Computed values

Compound, Symmetry, System, Theory, Remark, Result
Hf3TiSe8, #166, "2D sheet, 1 monolayer", r²SCAN+D3(BJ), -, ionization energy 5.75 eV
Ti15In6BiAs2, #69, -, PET-OMAD-S (machine-learned potential), -, heat of formation -0.30 eV per atom
LaCoSb2(100) surface, #129, 8.7 Å thin film, HSE06, -, calculated band gap E_g 0.00 eV
ScCu2Si2, I4/mmm, "neutral Cu vacancy, 25-atom cell", r2SCAN, -, electronic DOS in a window of about ±0.4 eV centered on the Fermi energy 0.256 states/eV per atom
FeZn2(010) surface, #63, 13.9 Å thin film, r2SCAN, doubtful, surface energy 1.47 J/m²
Ta2Al, #141, "neutral Ta monovacancy (V_{Ta}) (next to 4 Al and 8 Ta), supercell of 24 atoms, under aluminum-rich conditions", BEEF-vdW, doubtful: it includes the strain energy of another functional's geometry, defect formation enthalpy ΔH_f 2.36 eV
CaMgNi2In4, Amm2, "(010) surface, 8.4 Å film", r2SCAN, -, work function 3.87 eV
Mn5Si3-type Y5Si3, -, "La-on-Y substitution (La_{Y}) (8-fold site), site fraction 1/20", r²SCAN-L, doubtful: it includes the strain energy of another functional's geometry, energy of substitution 0.46 eV
FeAsO4, Pmn21, "(100) surface, 8.7 Å film", MACE-MPA-0 (machine-learned potential), not the ground state, surface energy 0.45 J/m²
Cs2KRbCa4Bi4, I4mm, -, PBEsol, doubtful, mean electronic dielectric constant ε_∞ 7.137; polarization-averaged long-wavelength refractive index 2.671
TaW5(110) surface, #12, 12.0 Å thin film, optPBE-vdW, -, work function 4.29 eV
Hf2RuSi2(010) surface, #12, 6.0 Å thin film, optB88-vdW, doubtful: it includes the strain energy of another functional's geometry, surface energy 2.52 J/m²